Calculated properties

When Ag3N5O6 (110) (Cmc21) (O termination above O, N (out of AgNO), AgO (out of AgNO) and AgNO2, from the bulk band edges) is calculated with DFT-HSE06, the conduction band minimum below the vacuum level is 3.62 eV.
When a magnesium substitutional on indium (Mg_In) in Ga3InO6 (P-1) is calculated with r2SCAN with HSE06 band edges (remark: further charges may be stable), the zero-phonon transition energy for electron capture by the q = 0 defect is 2.40 eV, the lattice relaxation energy for electron capture by the 0 charge state is 1.06 eV, the average phonon energy for electron capture in charge state 0 is 55 meV, the lower limit on the Huang–Rhys factor for electron capture by a center of charge 0 is 19.1, the classical electron capture barrier ΔEb (initial charge 0) is 0.43 eV and the peak emission energy Eem for electron capture at charge 0 (if radiative) is 1.34 eV.
We ran DFT-HSE06 on zircon-type O4PTm (101) (Tm termination above 2 O, from the bulk band edges) (remark: 4f levels left out) and found that its ionisation energy is 6.50 eV.
We ran DFT-r2SCAN on Fe6Ge6Zr (0001) (P6/mmm) (a half-occupied layer of Ge termination above Ge) and found that its surface energy per unit area is 1.42 J/m².
When P on Ga's site in In3GaP4 (P-43m) is calculated with DD-RSH-CAM, the trap level Et − Ev (2+/1+) is 1.06 eV, the trap depth Ec − Et (2+/1+) is 0.55 eV, the trap level Et − Ev (1+/0) is 1.21 eV and the trap depth Ec − Et (1+/0) is 0.41 eV.
We ran DFT-r2SCAN on CCo2Ga2La2 (100) (C2/m) (Ga (out of CoGa) termination above Co (out of CoGa) and La) and found that its atom-projected moment m of the Co atoms closest to the surface is 0.78 Bohr magnetons.
We ran DFT-r2SCAN on half-Heusler AuErSn (311) (F-43m) (a half-occupied layer of Au termination above Er) and found that its workfunction is 3.12 eV.
We ran r2SCAN+rVV10 on NiSTe (P3m1) and found that its volume is 18.6 Å3/atom.
When AgO6PtTe (110) (C2/c) (PtO (out of PtTeO2) termination above a half-occupied layer of O, a half-occupied layer of O, TeO (out of PtTeO2) and O) is calculated with DFT-r2SCAN, the atom-projected moment m of the Ag atoms closest to the surface is 0.30 Bohr magnetons.
We ran DFT-r2SCAN on a random alloy of Mg0.25Pd0.75F2 (P42/mnm) and found that its ΔEf is -2.00 eV atom⁻¹.
When a neutral missing nickel atom (v_Ni) in NiRh2S4 (Fd-3m) (at the Ni-rich extreme) is calculated with DFT-r2SCAN, the unrelaxed defect formation energy is 1.76 eV and the ΔM_net is 0.5 Bohr magnetons.
When CdCu2SeSnTe3 (010) (Cm) (CdSnTeSe termination above Cu and, on the other side, Cu termination above 2 Te) is calculated with r2SCAN+rVV10, the mean surface energy γ is 0.51 J/m² and the mean direction-averaged surface stress (tensile positive) is 0.7 N/m.
When a lithium substitutional on mercury (Li_Hg) in Cd2HgSSe2 (Cmc21) is calculated with r2SCAN+rVV10 with HSE06 band edges, the trap level Et − Ev (0/1−) is 0.04 eV and the trap depth Ec − Et (0/1−) is 1.16 eV.
When a missing selenium atom (v_Se) in CuSe2Y (P2/m) (crystallographic site 2n, (x, y, z) = (0.26, 0.5, 0.17)) is calculated with DD-RSH-CAM (remark: further charges may be stable), the trap level Et − Ev (2+/0) is 1.05 eV and the trap depth Ec − Et (2+/0) is 0.83 eV.
When a random alloy of CuGaS0.208Se1.792 (I-42d) is calculated with DFT-r2SCAN, the volume is 21.5 Å3/atom.
We ran r2SCAN+rVV10 on electron self-trapping in InSe3 (P1) (remark: no self-trapped carrier was found) and found that its trapping energy is 0.00 eV.
When Nb2O3 (01-12) (R-3) (NbO (out of NbO2) termination above O (out of NbO2) and NbO) is calculated with DFT-r2SCAN, the surface energy per unit area is 1.31 J/m².
We ran DFT-r2SCAN on a neutral Pt vacancy in La3Pt4 (R-3) (site 3b at 0 0 0.5, Pt-rich) and found that its unrelaxed defect formation energy is 1.69 eV and its ΔM_net is 0.0 Bohr magnetons.
When P on Si's site in SrSnSi3O9 (P-6c2) (in the growth that favours it most) is calculated with r2SCAN with HSE06 band edges, the ΔHf (EF = E_VBM + Eg/2) is 0.42 eV.
We ran r2SCAN with HSE06 band edges on a selenium substitutional on antimony (Se_Sb) in FeNbSb (F-43m) (at the defect's most favorable μ limit) and found that its ΔHf (EF = E_VBM + Eg/2) is 1.28 eV.
When Ni2Si2Zr (001) (I4/mmm) (Zr termination above Si) is calculated with DFT-r2SCAN, the workfunction is 2.80 eV.
We ran DFT-r2SCAN on a magnesium–scandium defect pair (Mg_Al–Sc_Al) in 2H-AlN and found that its complex binding energy for Mg_Al× + Sc_Al× ⇌ (Mg_Al–Sc_Al)× (positive = bound) is 0.05 eV and its complex binding energy for Mg_Al′ + Sc_Al× ⇌ (Mg_Al–Sc_Al)′ (positive = bound) is 0.01 eV.
We ran r2SCAN with HSE06 band edges on a chromium substitutional on copper (Cr_Cu) in CuS7SiY3 (P63) (remark: further charges may be stable) and found that its trap level Et − Ev (2+/1+) is 1.50 eV, its trap depth Ec − Et (2+/1+) is 1.25 eV, its trap level Et − Ev (1+/0) is 1.76 eV and its trap depth Ec − Et (1+/0) is 0.99 eV.
When a magnesium–nitrogen defect pair (Mg_B–N_B) in h-BN is calculated with DFT-HSE06 (remark: N_B(+2) may not be converged), the complex binding energy for EF at the VBM (positive = bound) is 1.12 eV.